DFT-r2SCAN gives MgO2 (Pa-3) (-0.5% biaxial strain in the (001) plane) a mass density of 3.334 g/cc, an average nearest-neighbor distance ⟨dNN⟩ of 1.681 Å, a shortest center-to-vertex distance in the Mg coordination polyhedron of 2.069 Å, a longest Mg bond length in the first coordination shell of 2.081 Å and a perpendicular strain ε⊥ along the (001) normal of 0.300 %. When unstrained MgO2 (Pa-3) is measured, the density is 3.3 g/cm³.

DFT-r2SCAN gives B₂PN (P4̄m2) a mass density of 3.175 g/cc, an average nearest-neighbor distance ⟨dNN⟩ of 1.738 Å, a unit-cell edge length a of 2.902 Å, a c of 4.136 Å and an average nearest-neighbor distance at the 4-coordinate N site of 1.688 Å.

DFT-r2SCAN predicts that TaCuPtPd (I4̄m2) has a mass density of 15.42 g/cc, an average nearest-neighbor distance ⟨dNN⟩ of 2.709 Å, a unit-cell edge length a of 3.831 Å, a c of 8.013 Å and an average nearest-neighbor distance at the 12-coordinate Cu site of 2.751 Å.

DFT-r2SCAN gives RbK₃Po₂ (P4̄m2) a mass density of 3.401 g/cc, an average nearest-neighbor distance ⟨dNN⟩ of 3.654 Å, a unit-cell edge length a of 5.985 Å, a c of 8.462 Å, an average distance d_avg from K to the 4 nearest atoms of 3.654 Å and an average distance d_avg from Rb to the 4 nearest atoms of 3.697 Å.

DFT-r2SCAN predicts that Sn₃P₄ (P4̄3m) has a mass density of 4.502 g/cc, an average nearest-neighbor distance ⟨dNN⟩ of 2.546 Å, a unit-cell edge length a of 5.615 Å and an average nearest-neighbor distance at the 4-coordinate Sn site of 2.546 Å.

DFT-r2SCAN predicts that LaTi2SnC (P4/mmm) has a mass density of 5.979 g/cc, an average nearest-neighbor distance ⟨dNN⟩ of 2.476 Å, a unit-cell edge length a of 4.447 Å, a c of 5.131 Å and an average nearest-neighbor distance at the 12-coordinate Sn site of 3.312 Å.

DFT-r2SCAN gives Cu₃Ag₃Al₂ (P6̄2m) a mass density of 8.112 g/cc, an average nearest-neighbor distance ⟨dNN⟩ of 2.608 Å, a unit-cell edge length a of 6.971 Å, a c of 2.764 Å and an average nearest-neighbor distance at the 12-coordinate Cu site of 2.717 Å.

DFT-r2SCAN predicts that Ta2Co3Ru3 (Fmmm) has a mass density of 13.25 g/cc, an average nearest-neighbor distance ⟨dNN⟩ of 2.648 Å, a unit-cell edge length a of 7.474 Å, a b of 7.506 Å, a c of 7.521 Å and an average distance d_avg from Co to the 12 nearest atoms of 2.652 Å.

DFT-HSE06 predicts that AgScO₂ (P6₃/mmc) has a mass density of 5.508 g/cc, an average nearest-neighbor distance ⟨dNN⟩ of 2.087 Å, a unit-cell edge length a of 3.224 Å, a c of 12.38 Å and an average nearest-neighbor distance at the 6-coordinate Sc site of 2.122 Å.

DFT-PBEsol predicts that In3P2As (Imm2) has a mass density of 5.076 g/cc, an average nearest-neighbor distance ⟨dNN⟩ of 2.557 Å, a unit-cell edge length a of 4.205 Å, a b of 12.61 Å, a c of 5.939 Å and an average nearest-neighbor distance at the 4-coordinate In site of 2.574 Å.

DFT-HSE06 predicts that Fr₄ZnSb₂ (R3̄m) has a mass density of 5.068 g/cc, an average nearest-neighbor distance ⟨dNN⟩ of 3.346 Å, a unit-cell edge length a of 6.656 Å, a c of 30.77 Å and a first-shell ⟨d⟩ at the Sb site of 2.502 Å.

DFT-r2SCAN predicts that Hf3Nb3Pd2 (Immm) has a mass density of 11.47 g/cc, an average nearest-neighbor distance ⟨dNN⟩ of 2.811 Å, a unit-cell edge length a of 4.589 Å, a b of 4.700 Å, a c of 13.78 Å and an average distance d_avg from Nb to the 14 nearest atoms of 3.080 Å.